First-principles data

Formula & Symmetry & System & Theory & Remark & Net magnetic moment [μB per atom] & expt. \\
\hline
MnP & P63/mmc & - & GGA-PBEsol & not the ground state & 0.56 & MnP (Pnma): saturation moment per atom = 0.6 μB (low-temperature saturation value) \\
Ta$_2$RuCo & P4/mmm & - & r2SCAN meta-GGA & not the ground state & 0.56 & - \\
KTiS$_2$ & R$\bar{3}$m & - & GGA-PBE & - & 0.24 & - \\
Gd$_2$Ag$_2$In & P4/mbm & - & PBE+U & - & 3.03 & - \\
Fe$_7$O$_8$ & R$\bar{3}$m & -4.5% [0001] uniaxial strain & r2SCAN meta-GGA & - & 0.29 & - \\
CaYVO$_4$ & Cmcm & - & PBE+U & - & 0.00 & - \\
barium iron niobate & P4/mmm & initial space group Amm2 & GGA-PBEsol & - & 0.38 & - \\
B2 FeCo & - & - & revPBE & - & 2.27 & saturation moment per atom = 2.35 μB (CuZn type, 0 K, ordered state) \\
Co$_3$Ni$_2$Ge$_2$Si$_3$ & Cmmm & - & DFT-LDA & - & 0.06 & - \\
NaCrSSe & R3m & - & GGA-PBE & - & 0.75 & - \\
Mn$_3$Co$_3$S$_8$ & R$\bar{3}$m & - & GGA-PBE & - & 0.43 & - \\
MnCoPtNi & Pmmm & -0.75% biaxial strain parallel to (100) & WC & - & 1.09 & - \\
Fe$_6$GaBi & P$\bar{6}$m2 & - & WC & - & 1.76 & - \\
antiperovskite Co3SnC & Pm-3m & spins ferromagnetic & GGA-PBEsol & - & 0.30 & - \\
MnFe$_3$ & P4/mmm & +1% biaxial strain parallel to (110) & GGA-PBE & - & 1.87 & - \\
Hf2TiVO8 & Cm & -0.75% uniaxial strain along [001] & GGA-PBEsol & - & 0.08 & - \\